DFT results

Calculations on Rb2MoH4Br2 in I4/mmm with DFT-r2SCAN yield a formation energy of -0.43 eV per atom.
Calculations on In6GaAlSb8 in R3m, #160 with DFT-r2SCAN yield a formation energy of -0.23 eV per atom.
Calculations on CsRbLi2S2 in P4mm with SG4 yield a formation energy of -1.14 eV per atom.
Calculations on CdHgZn2O4 in R3m, #160 with DFT-HSE06 yield a formation energy of -0.99 eV per atom.
Calculations on CsVS2 in C2/c, #15 with SevenNet-l3i5 (machine-learned potential) yield a formation energy of -1.14 eV per atom.
Calculations on Sn2Si2CGe3 in Cm, #8 with PET-OMAD-S (machine-learned potential) yield a formation energy of 0.25 eV per atom.
Calculations on Mg3CdHg2Se2Te4 in P1 with PET-OMat-S (machine-learned potential) yield a formation energy of -0.64 eV per atom.
With DFT-HSE06, we obtain for MnPd2PtO6 in Cmmm, #65 a formation energy of -0.73 eV per atom.
Calculations on VAu3Cu2 in P4/mmm, #123 with DFT-PBEsol (remark: not the ground state; doubtful) yield a formation energy of -0.03 eV per atom.
With MACE-MPA-0 (machine-learned potential), we obtain for Na2CuAsS4 in I-42m, #121 a formation energy of -0.49 eV per atom.
With DFT-PBEsol, we obtain for CaMgIn2 in Fm-3m, #225 a formation energy of -0.35 eV per atom.
Calculations on ScGe2SbSe5 in P3m1, #156 with DFT-HSE06 (remark: doubtful: it includes the strain energy of another functional's geometry) yield a formation energy of -0.63 eV per atom.
Calculations on Zr5GeTa2C2 in I4/mmm with DFT-HSE06 yield a formation energy of -0.04 eV per atom.
Calculations on Pb3CdSTe3 in R3m, #160 with WC (remark: doubtful: it includes the strain energy of another functional's geometry) yield a formation energy of -0.38 eV per atom.
Calculations on CsIF in I4/mmm, #139 with PET-MAD-S 1.6 (machine-learned potential) yield a formation energy of -2.04 eV per atom.
Calculations on Ba2MgCaSe4 in P2/m with SevenNet-l3i5 (machine-learned potential) yield a formation energy of -1.77 eV per atom.
With DFT-r2SCAN, we obtain for ordered InP0.5As0.5 in P21/m, #11 a formation energy of -0.23 eV per atom.
With MS-B86bl, we obtain for ZrNbCr4 in F-43m, #216 a formation energy of 0.09 eV per atom.
With DFT (LDA), we obtain for TiVInC in P-3m1 (remark: doubtful: it includes the strain energy of another functional's geometry) a formation energy of -0.59 eV per atom.
Calculations on Ge3Si4 in R-3m, #166 with r2SCAN+SOC (remark: doubtful: it includes the strain energy of another functional's geometry) yield a formation energy of 0.01 eV per atom.
Calculations on ScRhIr2 in P4/mmm, #123 with MS-B86bl yield a formation energy of -0.57 eV per atom.
Calculations on Zn4VPN6 in Cm with DFT-HSE06 yield a formation energy of -0.48 eV per atom.
With DFT-HSE06, we obtain for Co2SbAsTe2 in P21, #4 a formation energy of -0.20 eV per atom.
Calculations on RbAu3S2 in P-3m1 with DFT-PBEsol yield a formation energy of -0.41 eV per atom.